First-principles data

With r2SCAN+rVV10+SOC, we obtain for NaLi2Zr3Rh3Sn3 (Imm2) (at 9 GPa) a volume of 16.0 Å³ per atom. With DFT (LDA), we obtain for the sodium thallium sulfide NaTlS (P3m1) a computed smallest direct gap of 1.438 eV. With DFT (LDA), we obtain for the W-Pt compound WPt$_2$ (I4/mmm) (remark: doubtful) a mean Fermi velocity of 2.391 10⁵ m/s. With DFT-r2SCAN, we obtain for C11b PdTi$_2$ (biaxially strained by -1.5% in the (100) plane) a lowest optical phonon at the zone centre (negative if imaginary) of 155.6 cm⁻¹.